Cs2Pb(SeO3)2 [R-3m] / r²SCAN / me* (DOS) 0.48 mₑ / Nc at 300 K 8.3e+18 cm^-3 / spacing of the two lowest CBs 0.89 eV / hole effective mass mh* 3.5 mₑ / valence-band density-of-states effective mass 10 mₑ / valence band effective density of states Nv at 300 K 7.9e+20 cm^-3
BaRh4Si4 [I4/m] / r²SCAN / hyperbolic spectral bandwidth Δ(ħω) 0.00 eV / avg. Im ε_inter for λ from 800 to 2500 nm 33